Q: What does r²SCAN+rVV10 give for the reaction H2O → OH* + H* (dissociative adsorption) on adsorbate-free Ag(111) (1.15 nm² surface cell)?
A: The Bader net atomic charge on the reacting Ag atom, transition state is 0.14 e, the Bader net atomic charge on the reacting O atom, transition state is -1.12 e and the Bader net atomic charge on the reacting H atom, transition state is 0.06 e.